DFT results

Within PBEsol, cubic FeRhAl₂ (Fm3̄m) (remark: doubtful) is found to have a N(E) within ~0.2 eV of EF of 0.624 states/eV per atom.
Within r2SCAN, orthorhombic Re₃Fe₃Pt₂ (Amm2) is found to have a magnetic moment of 0.8 μ_B/atom.
monoclinic Ca₃Sc₂N₄ (C2/c) was studied in PET-MAD-S 1.6+D3(BJ) (machine-learned potential), where its cell volume per atom equals 15 Å^3/atom.
WMoO6 (P4/mmm) (at 2.5 GPa) was studied in SCAN, where its computed minimum vertical band gap equals 0.514 eV.
SrSn2Si2 (P-3m1) (+1.5% uniaxial strain along [0001]) was studied in PET-OMAD-S (machine-learned potential), where its cell volume per atom equals 26 Å^3/atom.
Within LDA, monoclinic GeSiO₄ (Pc) (ε_biax = -1.5% in the (001) plane) is found to have a cell volume per atom of 14 Å^3/atom.
trigonal NbSiC₂ (P3m1) (under uniaxial strain of -1.5% in the [11̄00] direction) was studied in PBEsol, where its lattice parameter a equals 3.154 Å, its unit-cell parameter c equals 16.56 Å, its ρ equals 5.016 g/cm³, its mean nearest-neighbor separation equals 1.947 Å, its distance from niobium to the closest atom in its first coordination shell equals 2.028 Å and its longest Nb bond length in the first coordination shell equals 2.163 Å.
rhombohedral Hg₂Zn₅S₆Te (R3m) (ε_biax = +1% in the (0001) plane) was studied in SevenNet-l3i5 (machine-learned potential), where its E_strained − E_unstrained equals 1.375 meV/atom and its average of the two in-plane principal stresses (tension taken as positive) equals 0.932 GPa.
fcc silver was studied in PBEsol, where its B0 equals 119 GPa. Experiment gives it a bulk modulus of 100.7 GPa (300 K).
Within PBE+D3(BJ), W4Se5Te3 (Cm) is found to have a harmonic mean of the directional hole effective masses of 1.025 m₀.
monoclinic W₂Mo₂S₃Te₅ (Pm) was studied in PBE (remark: doubtful: it includes the strain energy of another functional's geometry), where its E_form equals -0.4 eV per atom.
A sheet of Bi2S3 was studied in PBEsol, where its computed Eg equals 1.4 eV.